Relaxed structures from a DFT study of CCH2CCHCHCC adsorbed on Ir(100)

They can include metastable forms and reference structures, such as a clean host or a free molecule. Learned potentials proposed many of the starting structures, and made any amorphous part.

A slab (C7H4Ir80), relaxed in rev-vdW-DF2 with the first 48 atoms held:
91
Lattice="10.9144 0 0 0 10.9144 0 0 0 25" pbc="T T F"
Ir 0 0 6
Ir 2.729 0 6
Ir 5.457 0 6
Ir 8.186 0 6
Ir 0 2.729 6
Ir 2.729 2.729 6
Ir 5.457 2.729 6
Ir 8.186 2.729 6
Ir 0 5.457 6
Ir 2.729 5.457 6
Ir 5.457 5.457 6
Ir 8.186 5.457 6
Ir 0 8.186 6
Ir 2.729 8.186 6
Ir 5.457 8.186 6
Ir 8.186 8.186 6
Ir 1.364 1.364 7.929
Ir 4.093 1.364 7.929
Ir 6.822 1.364 7.929
Ir 9.55 1.364 7.929
Ir 1.364 4.093 7.929
Ir 4.093 4.093 7.929
Ir 6.822 4.093 7.929
Ir 9.55 4.093 7.929
Ir 1.364 6.822 7.929
Ir 4.093 6.822 7.929
Ir 6.822 6.822 7.929
Ir 9.55 6.822 7.929
Ir 1.364 9.55 7.929
Ir 4.093 9.55 7.929
Ir 6.822 9.55 7.929
Ir 9.55 9.55 7.929
Ir 0 0 9.859
Ir 2.729 0 9.859
Ir 5.457 0 9.859
Ir 8.186 0 9.859
Ir 0 2.729 9.859
Ir 2.729 2.729 9.859
Ir 5.457 2.729 9.859
Ir 8.186 2.729 9.859
Ir 0 5.457 9.859
Ir 2.729 5.457 9.859
Ir 5.457 5.457 9.859
Ir 8.186 5.457 9.859
Ir 0 8.186 9.859
Ir 2.729 8.186 9.859
Ir 5.457 8.186 9.859
Ir 8.186 8.186 9.859
Ir 1.364 1.364 11.806
Ir 4.102 1.364 11.793
Ir 6.82 1.361 11.816
Ir 9.533 1.367 11.78
Ir 1.364 4.099 11.801
Ir 4.101 4.081 11.812
Ir 6.828 4.085 11.809
Ir 9.547 4.084 11.805
Ir 1.363 6.83 11.828
Ir 4.098 6.823 11.805
Ir 6.831 6.829 11.805
Ir 9.553 6.831 11.809
Ir 1.362 9.545 11.835
Ir 4.076 9.545 11.846
Ir 9.559 9.546 11.828
Ir 6.824 9.553 11.821
Ir 5.45 0.007 13.638
Ir 8.196 0.007 13.633
Ir 5.46 2.724 13.637
Ir 8.186 2.721 13.634
Ir 5.5 5.456 13.622
Ir 8.182 5.456 13.624
Ir 5.485 8.184 13.639
Ir 8.193 8.189 13.641
Ir 10.876 0.017 13.728
Ir 2.742 2.74 13.735
Ir 10.887 2.735 13.724
Ir 2.863 5.469 13.7
Ir 10.818 5.472 13.703
Ir 10.883 8.148 13.745
Ir 2.754 0.021 13.766
Ir 2.812 8.173 13.765
C 1.337 3.629 14.837
C 1.336 10.556 15.017
C 1.272 5.027 15.127
C 1.264 8.251 15.333
C 2.265 5.852 15.751
C 2.239 7.312 15.813
C 1.236 9.576 16.124
H 2.954 5.371 16.453
H 2.935 7.709 16.562
H 0.29 9.667 16.683
H 2.084 9.642 16.83

A slab (C7H4Ir80), relaxed in rev-vdW-DF2 with the first 48 atoms held:
91
Lattice="10.9144 0 0 0 10.9144 0 0 0 25" pbc="T T F"
Ir 0 0 6
Ir 2.729 0 6
Ir 5.457 0 6
Ir 8.186 0 6
Ir 0 2.729 6
Ir 2.729 2.729 6
Ir 5.457 2.729 6
Ir 8.186 2.729 6
Ir 0 5.457 6
Ir 2.729 5.457 6
Ir 5.457 5.457 6
Ir 8.186 5.457 6
Ir 0 8.186 6
Ir 2.729 8.186 6
Ir 5.457 8.186 6
Ir 8.186 8.186 6
Ir 1.364 1.364 7.929
Ir 4.093 1.364 7.929
Ir 6.822 1.364 7.929
Ir 9.55 1.364 7.929
Ir 1.364 4.093 7.929
Ir 4.093 4.093 7.929
Ir 6.822 4.093 7.929
Ir 9.55 4.093 7.929
Ir 1.364 6.822 7.929
Ir 4.093 6.822 7.929
Ir 6.822 6.822 7.929
Ir 9.55 6.822 7.929
Ir 1.364 9.55 7.929
Ir 4.093 9.55 7.929
Ir 6.822 9.55 7.929
Ir 9.55 9.55 7.929
Ir 0 0 9.859
Ir 2.729 0 9.859
Ir 5.457 0 9.859
Ir 8.186 0 9.859
Ir 0 2.729 9.859
Ir 2.729 2.729 9.859
Ir 5.457 2.729 9.859
Ir 8.186 2.729 9.859
Ir 0 5.457 9.859
Ir 2.729 5.457 9.859
Ir 5.457 5.457 9.859
Ir 8.186 5.457 9.859
Ir 0 8.186 9.859
Ir 2.729 8.186 9.859
Ir 5.457 8.186 9.859
Ir 8.186 8.186 9.859
Ir 1.368 1.364 11.815
Ir 4.094 1.364 11.819
Ir 6.818 1.364 11.825
Ir 9.544 1.364 11.819
Ir 1.377 4.082 11.806
Ir 4.091 4.08 11.794
Ir 6.82 4.098 11.834
Ir 9.537 4.092 11.821
Ir 1.37 6.822 11.784
Ir 4.094 6.822 11.805
Ir 6.818 6.822 11.833
Ir 9.541 6.822 11.808
Ir 6.821 9.544 11.834
Ir 1.376 9.56 11.807
Ir 4.091 9.563 11.793
Ir 9.537 9.55 11.821
Ir 2.731 0.002 13.638
Ir 8.184 0.003 13.647
Ir 10.912 0.006 13.629
Ir 2.731 2.726 13.638
Ir 5.452 2.737 13.637
Ir 8.184 2.725 13.647
Ir 10.912 2.721 13.629
Ir 5.452 10.906 13.637
Ir 2.716 5.444 13.721
Ir 5.447 5.421 13.746
Ir 10.903 5.421 13.656
Ir 8.221 5.465 13.725
Ir 2.716 8.199 13.72
Ir 5.447 8.222 13.745
Ir 8.222 8.176 13.727
Ir 10.903 8.221 13.658
C 1.793 6.822 14.835
C 5.834 6.822 14.999
C 0.421 6.825 15.187
C 8.188 6.822 15.415
C 6.798 6.823 16.112
C 10.579 6.806 16.391
C 9.209 6.806 16.451
H 6.698 5.924 16.748
H 6.699 7.722 16.748
H 0.219 6.785 17.335
H 8.806 6.787 17.471

A slab (C7H4Ir80), relaxed in rev-vdW-DF2 with the first 48 atoms held:
91
Lattice="10.9144 0 0 0 10.9144 0 0 0 25" pbc="T T F"
Ir 0 0 6
Ir 2.729 0 6
Ir 5.457 0 6
Ir 8.186 0 6
Ir 0 2.729 6
Ir 2.729 2.729 6
Ir 5.457 2.729 6
Ir 8.186 2.729 6
Ir 0 5.457 6
Ir 2.729 5.457 6
Ir 5.457 5.457 6
Ir 8.186 5.457 6
Ir 0 8.186 6
Ir 2.729 8.186 6
Ir 5.457 8.186 6
Ir 8.186 8.186 6
Ir 1.364 1.364 7.929
Ir 4.093 1.364 7.929
Ir 6.822 1.364 7.929
Ir 9.55 1.364 7.929
Ir 1.364 4.093 7.929
Ir 4.093 4.093 7.929
Ir 6.822 4.093 7.929
Ir 9.55 4.093 7.929
Ir 1.364 6.822 7.929
Ir 4.093 6.822 7.929
Ir 6.822 6.822 7.929
Ir 9.55 6.822 7.929
Ir 1.364 9.55 7.929
Ir 4.093 9.55 7.929
Ir 6.822 9.55 7.929
Ir 9.55 9.55 7.929
Ir 0 0 9.859
Ir 2.729 0 9.859
Ir 5.457 0 9.859
Ir 8.186 0 9.859
Ir 0 2.729 9.859
Ir 2.729 2.729 9.859
Ir 5.457 2.729 9.859
Ir 8.186 2.729 9.859
Ir 0 5.457 9.859
Ir 2.729 5.457 9.859
Ir 5.457 5.457 9.859
Ir 8.186 5.457 9.859
Ir 0 8.186 9.859
Ir 2.729 8.186 9.859
Ir 5.457 8.186 9.859
Ir 8.186 8.186 9.859
Ir 6.834 1.349 11.79
Ir 1.354 1.369 11.812
Ir 4.092 1.359 11.81
Ir 9.561 1.375 11.818
Ir 1.37 4.1 11.844
Ir 4.101 4.086 11.806
Ir 6.833 4.082 11.814
Ir 9.562 4.089 11.821
Ir 1.354 6.824 11.794
Ir 4.101 6.824 11.803
Ir 6.823 6.826 11.824
Ir 9.547 6.823 11.817
Ir 6.813 9.535 11.833
Ir 1.335 9.559 11.801
Ir 4.116 9.567 11.8
Ir 9.531 9.561 11.796
Ir 8.191 2.717 13.636
Ir 8.214 5.454 13.631
Ir 8.183 8.198 13.646
Ir 2.727 8.251 13.593
Ir 2.719 10.913 13.619
Ir 5.466 10.909 13.639
Ir 8.184 10.912 13.632
Ir 10.904 10.908 13.634
Ir 0.004 2.738 13.651
Ir 2.719 2.718 13.748
Ir 5.513 2.671 13.741
Ir 5.579 5.466 13.72
Ir 5.4 8.151 13.742
Ir 0.032 5.475 13.784
Ir 2.73 5.481 13.81
Ir 10.898 8.215 13.753
C 4.152 3.47 14.894
C 0.539 6.885 15.035
C 4.121 4.851 15.167
C 2.87 7.08 15.206
C 4.293 7.216 15.661
C 4.917 5.886 15.773
C 1.617 7.02 16.09
H 4.519 7.962 16.432
H 5.703 5.681 16.505
H 1.49 7.944 16.683
H 1.645 6.152 16.774

A slab (C7H4Ir80), relaxed in rev-vdW-DF2 with the first 48 atoms held:
91
Lattice="10.9144 0 0 0 10.9144 0 0 0 25" pbc="T T F"
Ir 0 0 6
Ir 2.729 0 6
Ir 5.457 0 6
Ir 8.186 0 6
Ir 0 2.729 6
Ir 2.729 2.729 6
Ir 5.457 2.729 6
Ir 8.186 2.729 6
Ir 0 5.457 6
Ir 2.729 5.457 6
Ir 5.457 5.457 6
Ir 8.186 5.457 6
Ir 0 8.186 6
Ir 2.729 8.186 6
Ir 5.457 8.186 6
Ir 8.186 8.186 6
Ir 1.364 1.364 7.929
Ir 4.093 1.364 7.929
Ir 6.822 1.364 7.929
Ir 9.55 1.364 7.929
Ir 1.364 4.093 7.929
Ir 4.093 4.093 7.929
Ir 6.822 4.093 7.929
Ir 9.55 4.093 7.929
Ir 1.364 6.822 7.929
Ir 4.093 6.822 7.929
Ir 6.822 6.822 7.929
Ir 9.55 6.822 7.929
Ir 1.364 9.55 7.929
Ir 4.093 9.55 7.929
Ir 6.822 9.55 7.929
Ir 9.55 9.55 7.929
Ir 0 0 9.859
Ir 2.729 0 9.859
Ir 5.457 0 9.859
Ir 8.186 0 9.859
Ir 0 2.729 9.859
Ir 2.729 2.729 9.859
Ir 5.457 2.729 9.859
Ir 8.186 2.729 9.859
Ir 0 5.457 9.859
Ir 2.729 5.457 9.859
Ir 5.457 5.457 9.859
Ir 8.186 5.457 9.859
Ir 0 8.186 9.859
Ir 2.729 8.186 9.859
Ir 5.457 8.186 9.859
Ir 8.186 8.186 9.859
Ir 1.378 1.374 11.774
Ir 4.098 1.351 11.816
Ir 6.824 1.357 11.819
Ir 9.555 1.36 11.814
Ir 1.352 4.093 11.806
Ir 4.092 4.073 11.803
Ir 6.819 4.09 11.823
Ir 9.544 4.096 11.812
Ir 1.355 6.843 11.817
Ir 4.092 6.816 11.787
Ir 6.82 6.83 11.82
Ir 9.549 6.83 11.825
Ir 4.098 9.548 11.811
Ir 9.55 9.549 11.824
Ir 1.36 9.56 11.811
Ir 6.828 9.552 11.821
Ir 8.191 0 13.643
Ir 5.474 2.705 13.628
Ir 8.199 2.725 13.633
Ir 2.694 5.446 13.638
Ir 8.192 5.453 13.637
Ir 10.905 5.45 13.627
Ir -0.001 8.197 13.645
Ir 8.188 8.188 13.645
Ir 5.456 10.908 13.638
Ir 0.03 0.024 13.713
Ir 2.703 0.013 13.68
Ir 0.01 2.704 13.676
Ir 5.478 5.407 13.711
Ir 2.743 8.191 13.728
Ir 5.46 8.171 13.741
Ir 2.748 2.778 13.813
C 1.374 1.345 14.731
C 4.113 7.13 14.813
C 3.933 5.788 15.246
C 2.719 2.94 15.762
C 1.786 1.801 16.142
C 3.965 5.036 16.447
H 2.309 1.004 16.705
C 3.36 3.795 16.669
H 0.93 2.143 16.755
H 4.45 5.514 17.306
H 3.372 3.451 17.712
